First-principles data

Calculations on Cu₂ZnSiSe₂Te₂ (C2) with DD-PBE0 yield a calculated widest gap near the Fermi level of 1.010 eV and a calculated gap between filled and empty levels of 1.010 eV.

Calculations on Cu₂CdSiS₂Se₂ (C2) with evGW0@r²SCAN yield a calculated widest gap near the Fermi level of 1.351 eV and a calculated gap between filled and empty levels of 1.351 eV.

With RS-DDH, we obtain for a neutral Mg interstitial in Na2MgZrSe4 (P2/m) (32-atom cell) a calculated widest gap near the Fermi level of 1.212 eV, a net spin moment of the cell of 0.000 μB and a largest spin moment on one atom of 0.000 μB.

With r²SCAN+D3(BJ), we obtain for HfI₃ (P3̄1m) a calculated widest gap near the Fermi level of 0.698 eV and a calculated gap between filled and empty levels of 0.000 eV.

With r²SCAN+rVV10, we obtain for SrWO₄ (C2/c) a calculated widest gap near the Fermi level of 4.956 eV and a calculated gap between filled and empty levels of 4.956 eV.

Calculations on MoSCl₃ (P1̄) with rVV10 yield a calculated widest gap near the Fermi level of 0.783 eV and a calculated gap between filled and empty levels of 0.783 eV.

Calculations on neutral antisite Si on the Ti sublattice in Ti₂Si₃C₅ (Imm2) (periodic cell with 50 atoms) with r²SCAN+rVV10 yield a calculated widest gap near the Fermi level of 1.309 eV and a calculated gap between filled and empty levels of 1.309 eV.

With HSE06 hybrid DFT, we obtain for SnGeBi₂Se₅ (Cm) a calculated widest gap near the Fermi level of 0.751 eV and a calculated gap between filled and empty levels of 0.751 eV.